| Compound | Symmetry | Case | Functional | Remark | Result |
|---|---|---|---|---|---|
| diamond cubic Si | Fd-3m | H-O pair (Hᵢ–Oᵢ), charge 0, spin 1/2, about Cs symmetry, nucleus: Si with 1 O at 1.65 Å and 3 Si at 2.33 to 2.35 Å, 4.47 Å from the atom with the most spin | HSE06 | this charge is never the stable one; probably depends on the cell's size | Voronoi atomic spin population ρ 0.010 electrons; N_s↑ − N_s↓ in the atom's PAW sphere 0.002 electrons; p-orbital spin population in the atom's PAW sphere 0.001 electrons |
| beta-SiC | - | O-vacancy pair (O_C–V_C), 3C polytype, charge +1, spin 1/2, about Cs symmetry, nucleus: Si with 2 C at 2.02 Å and 3 Si at 2.35 to 2.63 Å, 2.63 Å from the atom with the most spin | DD-PBE0 on HSE06 geometries | - | Voronoi atomic spin population ρ 0.105 electrons |